Calculated properties

## Hf(0001) deposited on polar orthorhombic hafnia-type ZrO2(210)
r2SCAN+rVV10 results
interface spacing: 0.82 Å

## In0.625Al0.375As0.3125P0.6875/Al0.6875Ga0.3125As on GaAs(001)
HSE06 with spin–orbit coupling results
conduction band offset of the second layer with respect to the first layer: 0.079 eV
valence band offset of the first layer with respect to the second layer: -0.023 eV
computed Eg(first layer): 1.898 eV
computed Eg(second layer): 1.954 eV

## Fm-3m Cu(111) on Cmce P(010)
r2SCAN+rVV10 results
remark: this method failed a lab check: work of separation
ideal work of separation: 1.39 J m⁻²

## P-3m1 HfS2(0001) on R-3m Ca2AsI(10-14)
r2SCAN+rVV10 results
ideal work of separation: 0.39 J m⁻²
closest atomic contact across the interface: 3.05 Å
interface dipole: 1.02 eV

## Ru(0001) deposited on Ta-terminated tungsten carbide-type TaN(10−11)
r2SCAN+rVV10 results
ideal work of separation: 4.99 J m⁻²
work of adhesion (limited to the metal's work of cohesion): 4.99 J m⁻²
Young–Dupré contact angle: 57 degrees
interface spacing: 2.26 Å

## IrSn on top of 3C-SiC(100)
r²SCAN results
specific interfacial energy: 1.11 J m⁻²

## TaB2(10-11)/ScNiBi(110) junction
r2SCAN+rVV10 results
closest atomic contact across the interface: 2.06 Å
interface dipole: 0.71 eV

## crystalline WC/ZrO2 stack
r²SCAN results
remark: a learned potential made the glass
work function Φ of the detached electrode: 4.152 eV
unrelaxed interfacial separation energy per unit area: 1.678 J m⁻²